Calculated properties

Compound & Space group & Theory & Result \\
\hline
Zn₃TeO₆ & C2 & r2SCAN meta-GGA & crystallographic density D_x 6.05 g/cm³; cohesive energy 3.81 eV/atom \\
CoNiAl₃ & P4̄c2 & r2SCAN meta-GGA & crystallographic density D_x 5.05 g/cm³; cohesive energy 4.35 eV/atom; DOS at the Fermi level 0.216 per eV per atom \\
Ti₃Mo₁₈Re₆Se₃₂ & P1 & r2SCAN meta-GGA & crystallographic density D_x 7.29 g/cm³; decomposition energy (negative if stable) 51 meV per atom; cohesive energy 4.75 eV/atom \\
CoTeO3 & R-3 & r²SCAN+U+rVV10 & crystallographic density D_x 5.34 g/cm³ \\
LiTiPtAl & F-43m & r2SCAN meta-GGA & crystallographic density D_x 8.07 g/cm³; decomposition energy (negative if stable) -141 meV per atom; cohesive energy 4.80 eV/atom \\
TlFeO(CO₃) & Pbca & r²SCAN+U & crystallographic density D_x 5.76 g/cm³; decomposition energy (negative if stable) 41 meV per atom \\
GaZrO4 & P-1 & r2SCAN meta-GGA & crystallographic density D_x 5.01 g/cm³; decomposition energy (negative if stable) 103 meV per atom; cohesive energy 5.96 eV/atom \\
RhSF & C2/m & r2SCAN meta-GGA & crystallographic density D_x 5.28 g/cm³; decomposition energy (negative if stable) 43 meV per atom; cohesive energy 4.26 eV/atom \\
FeNb₃Se₈ & P3̄m1 & r²SCAN+rVV10 & crystallographic density D_x 6.04 g/cm³; cohesive energy 4.68 eV/atom; DOS at the Fermi level 0.464 per eV per atom \\
NH₄Mo₂F₁₃ & P1 & r²SCAN+rVV10 & crystallographic density D_x 3.35 g/cm³; decomposition energy (negative if stable) 17 meV per atom; cohesive energy 4.06 eV/atom \\
Ca₂PtGeP₄ & P1 & r2SCAN meta-GGA & crystallographic density D_x 4.68 g/cm³; decomposition energy (negative if stable) 61 meV per atom \\
SbO(AsO₄) & C2/c & r²SCAN+rVV10 & crystallographic density D_x 4.97 g/cm³; decomposition energy (negative if stable) -51 meV per atom; cohesive energy 4.30 eV/atom \\
FeVO₃ & Pna2₁ & r²SCAN+U & crystallographic density D_x 4.81 g/cm³; decomposition energy (negative if stable) 29 meV per atom \\
Ru₃Se₅F₂ & P2₁/c & r²SCAN+rVV10 & crystallographic density D_x 7.15 g/cm³; decomposition energy (negative if stable) 71 meV per atom; cohesive energy 4.36 eV/atom; DOS at the Fermi level 0.21 per eV per atom \\
LuOCl & P4/nmm & rev-vdW-DF2 & crystallographic density D_x 7.84 g/cm³; decomposition energy (negative if stable) 54 meV per atom \\
NaV₃S₆ & P1̄ & r2SCAN meta-GGA & crystallographic density D_x 3.00 g/cm³; decomposition energy (negative if stable) 16 meV per atom; cohesive energy 4.44 eV/atom; DOS at the Fermi level 0.39 per eV per atom \\